ZnO (zinc(II) oxide), Ir-for-Zn substitution, charge +1, spin 1, about Cs symmetry, nucleus: Zn with 4 O at 1.96 to 1.97 Å, 3.43 Å from the atom with the most spin, mean of 2 alike; DD-PBE0 on HSE06 geometries (remark: the isotropic part lacks core polarization); isotropic part of the zinc-67 hyperfine coupling 2.53 MHz; ⁶⁷Zn anisotropic hyperfine constant b (A∥ = a + 2b) 0.40 MHz